Calculated properties

With DFT-r2SCAN, we obtain for MgCdHg$_3$S$_5$ (magnesium cadmium mercury sulfide) (R3m, rhombohedral) a lowest zone-center optical phonon frequency (negative if imaginary) of 19.45 cm⁻¹.
With DFT-r2SCAN, we obtain for L10 CoPt (P4/mmm) (+1.2% uniaxial strain along [110]) a lowest zone-center optical phonon frequency (negative if imaginary) of 150.3 cm⁻¹.
With DFT (LDA), we obtain for AlAsGa$_2$Sb$_2$ (P3m1, trigonal) a lowest zone-center optical phonon frequency (negative if imaginary) of 45.00 cm⁻¹.
Calculations on BaMgC2O6 (R-3) with DFT-HSE06 yield a lowest zone-center optical phonon frequency (negative if imaginary) of 44.79 cm⁻¹.